First-principles data

r2SCAN meta-GGA predicts that tetragonal F5KORb2Zr in I4mm, tetragonal has an electron effective mass of 0.55 m_e.
r2SCAN meta-GGA gives monoclinic Al2Ge2O7 in C2/c, monoclinic an electron effective mass of 0.41 m_e.
r2SCAN+rVV10 predicts that triclinic C4H18Cl6Hg3N2O2S2 in P-1, triclinic has an electron effective mass of 1.30 m_e.
r2SCAN+rVV10 predicts that SrThP2S8 in P42/mbc has an electron effective mass of 1.60 m_e.
r2SCAN+U predicts that cubic F6MoNaTl2 in Fm-3m, cubic has an electron effective mass of 0.47 m_e.
r2SCAN meta-GGA gives tetragonal F2LaNdS2 in P4mm, tetragonal an electron effective mass of 0.44 m_e.
r2SCAN+rVV10 predicts that Li2AgAsSe4 in I-4 has an electron effective mass of 1.10 m_e.
r2SCAN+rVV10 gives monoclinic Cl4F2Rb2Ti in C2/m, monoclinic an electron effective mass of 4.00 m_e.